Computed values

Task: estimate the HSE06 + spin-orbit coupling result for holes in wurtzite CdO.
Answer: S at carrier concentration 1e+18 cm⁻³ and T = 900 K 718 μV/K, S at carrier concentration 1e+19 cm⁻³ and T = 900 K 574 μV/K, S at carrier concentration 1e+20 cm⁻³ and T = 900 K 378 μV/K and S at carrier concentration 1e+21 cm⁻³ and T = 900 K 195 μV/K

Q: What does r2SCAN + spin-orbit coupling give for electrons in orthorhombic BaSi2 (Pnma) (remark: The undoped crystal's own electrons and holes change the coefficient by 10 μV/K or more up to 10¹⁸ per cm³ at 900 K, and the second set's often at heavier doping and lower temperature too. Those values hang on the gap, and on giving electrons and holes the same relaxation time. r2SCAN usually makes a gap too narrow. HSE06 gives these bands a gap of 1.28 eV)?
A: The S at carrier concentration 1e+18 cm⁻³ and T = 900 K is -560 μV/K, the S at carrier concentration 1e+19 cm⁻³ and T = 900 K is -538 μV/K, the S at carrier concentration 1e+20 cm⁻³ and T = 900 K is -345 μV/K and the S at carrier concentration 1e+21 cm⁻³ and T = 900 K is -161 μV/K.